DFT results

At the r²SCAN+rVV10 level, a film of praseodymium(0001) on Zr2InN(0001) shows an ideal work of separation (W_sep) of 2.77 J/m², a minimum atom–atom distance between film and substrate of 3.12 Å and a V_CPD of -1.19 eV. At the r²SCAN+rVV10 with HSE06 band edges level, Fm-3m TiN(100) on R-3m SrCN2(01-12) (remark: this method failed a lab check: a barrier's change between two metals on one substrate) shows an n-type Schottky barrier of 1.25 eV and a p-type Schottky barrier of 3.16 eV. At the r²SCAN level, NbTi5 [Cm, No. 8] shows a maximum local magnetic moment of 0.46 μ_B, a saturation magnetisation μ_0M_s of 0.00 T and an abs(P(E_F)) of 0.00 %. According to r²SCAN+rVV10, a film of Sr3As4(010) on tetragonal barium titanate (110) has an ideal work of separation (W_sep) of 1.15 J/m², a minimum atom–atom distance between film and substrate of 2.27 Å and a potential step due to the interface dipole of 0.0661 eV. According to r²SCAN, B-type scandium oxide has a W_adh with Ag(001) (DFT, r²SCAN) of 0.30 J/m², a r²SCAN-calculated excess energy per unit area of the interface with Ag(001) of 1.54 J/m² and a r2SCAN wetting ratio with Ag(001) of 0.15. According to r²SCAN+rVV10 with HSE06 band edges, 4H silicon carbide (10-10) on zinc gallate (111) has a barrier height for holes going from the film to the substrate of 2.69 eV and a barrier height for electrons going from the substrate to the film of 1.41 eV. At the r²SCAN+rVV10 level, P63/mmc Hf3Al3C5(0001) on P63/mmc Tl(10-10) shows an ideal work of separation (W_sep) of 1.53 J/m², a minimum atom–atom distance between film and substrate of 2.74 Å and a V_CPD of -0.543 eV. At the r²SCAN level, Hf3Sc [P63/mmc, No. 194] shows an E_f of 0.01 eV per atom. According to r²SCAN+rVV10, a film of zirconium(10-11) on Pd2B(010) has an ideal work of separation (W_sep) of 3.68 J/m², a minimum atom–atom distance between film and substrate of 2.46 Å and a V_CPD of -0.843 eV. According to r²SCAN+rVV10, a film of lanthanum oxyfluoride (100) on boron phosphide (110) has an ideal work of separation (W_sep) of 0.356 J/m², a minimum atom–atom distance between film and substrate of 3.11 Å and a potential step due to the interface dipole of -0.639 eV. At the r²SCAN+rVV10 level, a film of hafnium silicate (101) on InGaSb2(100) [zincblende (110)] shows an ideal work of separation (W_sep) of 0.547 J/m², a minimum atom–atom distance between film and substrate of 2.32 Å and a potential step due to the interface dipole of -0.470 eV. According to r²SCAN+rVV10 with HSE06 band edges, platinum(111)/barium sulfate (001) (baryte type) has an n-type Schottky barrier of 4.84 eV.